| Formula | Symmetry | System | Theory | Remark | Phonon thermal conductivity degradation (T = 300 K) [%] | Excess thermal resistivity at room temperature [m K/kW] |
|---|---|---|---|---|---|---|
| MgO | Fm-3m, #225 | Sb dopant on a Mg site (Sb_Mg), charge +1, no free-carrier scattering, 1e20 defects/cm³ | HSE06 (partly with r2SCAN force constants) + T-matrix and Boltzmann transport | the same calculation in r2SCAN missed its lab check on dopants that give free carriers; the defect's scattering is probably a little low | 34 | 9.3 |
| 3C-SiC | F-43m, #216 | Hf dopant on a C site (Hf_C), neutral, Hf relaxed off the site, like an interstitial beside a vacancy, 1e20 defects/cm³ | r2SCAN + T-matrix and Boltzmann transport | this method missed its lab check; may not be converged in the phonon mesh | 76 | 6.1 |
| diamond (C) | - | H at a substitutional site (H_C), charge +1, H relaxed off the site, no free-carrier scattering, 1e20 defects/cm³ | r2SCAN + T-matrix and Boltzmann transport | this method missed its lab check on dopants that give free carriers | 72 | 1.1 |
| monoclinic HfO₂ | - | H dopant on an O site (H_O), threefold O site, charge -1, H relaxed off the site, no free-carrier scattering, 1e20 defects/cm³, averaged over directions | r2SCAN + T-matrix and Boltzmann transport | this method missed its lab check on dopants that give free carriers; the defect's scattering is probably a little low; the change in the bonds probably reaches beyond the atoms calculated; the host's anharmonic force constants fit less well than usual | 23 | 24 |
| boron nitride (BN) | #216 | substitutional Zn impurity at the B site, defect density 1e20 cm-3, +1 charge state, 2 unpaired spins, electron-phonon scattering not included | HSE06 (partly with r2SCAN force constants) + T-matrix and Boltzmann transport | the same calculation in r2SCAN missed its lab check on dopants that give free carriers; the defect's scattering is probably a little low; leaves out scattering by the defect's spin or reorientation; rough, as its spin state depends on the k-points | 64 | 1.9 |
| w-AlN | - | Ta dopant on an Al site (Ta_Al), charge +2, no free-carrier scattering, 1e20 defects/cm³, averaged over directions | r2SCAN + T-matrix and Boltzmann transport | this method missed its lab check on dopants that give free carriers; the defect's scattering is probably a little low | 70 | 6.7 |
| zinc blende AlAs | - | H interstitial (Hᵢ), charge +1, no free-carrier scattering, 1e20 defects/cm³ | r2SCAN + T-matrix and Boltzmann transport | this method missed its lab check on dopants that give free carriers; the defect's scattering is probably a little low; rough, as an atom is too loosely held to be harmonic | 65 | 18 |
| wurtzite GaN | - | F dopant on a N site (F_N), charge +2, no free-carrier scattering, 1e20 defects/cm³, averaged over directions | PBEsol (partly with r2SCAN force constants) + T-matrix and Boltzmann transport | the same calculation in r2SCAN missed its lab check on dopants that give free carriers; the defect's scattering is probably a little low | 50 | 4.4 |